formula	symmetry	system	functional	remark	result
trigonal Ta$_{2}$N	P$\bar{3}$1m	helium trapped by the tantalum vacancy, He coordinated by 3 N, vacancy formation energy included, He referenced to He gas and removed Ta to elemental Ta	DFT (r2SCAN)	not checked against measurements	solution energy without ZPE correction 3.50 eV; solution energy E$_{sol}$ including zero-point energy 3.59 eV
cubic Ni$_{3}$Si	Pm$\bar{3}$m	substitutional Na impurity at the Ni site ($\mathrm{Na_{Ni}}$)	PBEsol on r2SCAN geometries	not checked against measurements	dissolution energy of Na with elemental bulk Na and Ni as reference states 3.20 eV
cubic TiC	Fm$\bar{3}$m	substitutional Ge impurity at the C site ($\mathrm{Ge_{C}}$)	RPBE on r2SCAN geometries	not checked against measurements	defect formation energy of dissolved Ge, carbon chemical potential from diamond, Ge from its bulk 3.52 eV
cubic Al	Fm$\bar{3}$m	substitutional Hf impurity ($\mathrm{Hf_{Al}}$)	DFT (r2SCAN)	not checked against measurements	heat of solution of Hf from bulk hafnium -0.90 eV
tantalum interstitial in amorphous W$_{64}$B$_{20}$N$_{16}$	-	geometry-optimized from the largest cavities, site average	RPBE on r2SCAN geometries	not checked against measurements; a learned potential made the glass	insertion energy relative to bulk Ta 0.45 eV
an extra Sr atom in amorphous SiBCN with 8% H	-	charge +2, Fermi level at mid-gap, mean over cells' lowest sites	DFT (r2SCAN)	not checked against measurements; the glass is a bond-switching model; the guest binds to a flaw of the glass in some cells; the glass settled further in some cells	insertion energy relative to bulk Sr -1.74 eV; solution energy referenced to the isolated Sr atom -3.57 eV
Hf	P63/mmc	interstitial F, most stable site, F next to 6 Hf, F taken from F2 gas	PBEsol on rescaled r2SCAN geometries	not checked against measurements	solution energy without ZPE correction -3.46 eV; ZPE-corrected solution energy (ZPE from r2SCAN) -3.45 eV
Pd2Si	P-62m	Li on Si's site, the lowest of the inequivalent sites, rich limits set by the pure elements or spontaneous vacancies, ignoring other compounds	RPBE on r2SCAN geometries	not checked against measurements	Li impurity formation energy in the Pd-rich limit, referenced to bulk Li -1.47 eV; Li impurity formation energy in the Si-rich limit, referenced to bulk Li 0.52 eV
beryllium interstitial in amorphous Ni$_{55}$W$_{45}$	-	geometry-optimized from the largest cavities, site average	PBEsol on r2SCAN geometries	not checked against measurements; a learned potential made the glass	insertion energy relative to bulk Be -0.49 eV; solution energy at the transition state of the lowest-barrier hop (bulk Be reference) 0.77 eV
Rh dissolved interstitially in a-SiCN:H with 21% H	-	total cell charge 0, mean over cells of the lowest-energy site	r2SCAN+rVV10 on r2SCAN geometries	not checked against measurements; the glass is a bond-switching model; the guest binds to a flaw of the glass in some cells; the glass settled further in some cells	insertion energy relative to bulk Rh 0.38 eV; solution energy referenced to the isolated Rh atom -5.41 eV
OSG (SiCOH) with one methyl group per Si atom (modeled as Si$_{22}$C$_{22}$O$_{33}$H$_{66}$)	-	one NO molecule, lowest-energy site in one cell, centered 2.16 Å from the nearest atom of the pristine glass, shortest contact N–H 2.45 Å	PBE0-D3(BJ) on r2SCAN+rVV10 geometries	not checked against measurements; the glass is a bond-switching model; the search can miss sites where the gas takes an electron or reacts	solution energy E$_{sol}$ (gas-phase reference, negative = bound) -0.17 eV
cubic AuAl$_{2}$	Fm$\bar{3}$m	substitutional Mg impurity at the Al site ($\mathrm{Mg_{Al}}$)	optB86b-vdW on r2SCAN geometries	not checked against measurements	dissolution energy of Mg with elemental bulk Mg and Al as reference states -0.02 eV
non-crystalline LaAlO$_{3}$	-	one N2 molecule, lowest-energy site in one cell, centered 2.39 Å from the nearest atom of the pristine glass, shortest contact N–Al 2.25 Å	r2SCAN+rVV10	not checked against measurements; a learned potential made the glass; bonds of the glass change	solution energy E$_{sol}$ (gas-phase reference, negative = bound) 0.61 eV; ZPE correction to the solution energy 0.06 eV
tetragonal MoSi$_{2}$	I4/mmm	substitutional Rh impurity at the Mo site ($\mathrm{Rh_{Mo}}$), rich limits from the elemental reference phases or the onset of spontaneous vacancy formation, neglecting secondary compound phases	DFT (r2SCAN)	not checked against measurements; may not be converged with the cell's size	Rh impurity formation energy in the Mo-rich limit, referenced to bulk Rh 1.14 eV; Rh impurity formation energy in the Si-rich limit, referenced to bulk Rh -0.27 eV
cubic ZrC	Fm$\bar{3}$m	substitutional Ir impurity at the Zr site ($\mathrm{Ir_{Zr}}$), rich limits from the elemental reference phases or the onset of spontaneous vacancy formation, neglecting secondary compound phases	optB86b-vdW on r2SCAN geometries	not checked against measurements	Ir impurity formation energy in the Zr-rich limit, referenced to bulk Ir 3.71 eV; Ir impurity formation energy in the C-rich limit, referenced to bulk Ir 2.52 eV
orthorhombic RhSi	Pnma	substitutional Ga impurity at the Rh site ($\mathrm{Ga_{Rh}}$), rich limits from the elemental reference phases or the onset of spontaneous vacancy formation, neglecting secondary compound phases	PBEsol on r2SCAN geometries	not checked against measurements	Ga impurity formation energy in the Rh-rich limit, referenced to bulk Ga 2.38 eV; Ga impurity formation energy in the Si-rich limit, referenced to bulk Ga 0.61 eV